Formula  Case  Method  Remark  Quadrupole coupling C_Q of ⁷¹Ga [MHz]  Field-gradient asymmetry η
amorphous InGaZnO4 of low density (5.53 g/cm³)  Ga atom (bonded to 4 O; 3.55 Å from the defect) at interstitial H (charge -1; as H on metal; nearest metals In at 1.8 Å, In at 2.1 Å, Zn at 2.9 Å, In at 3.4 Å and In at 3.5 Å)  r2SCAN  such values missed their lab check; a learned potential made the glass; usually not the lowest form at this charge  -9.0  0.75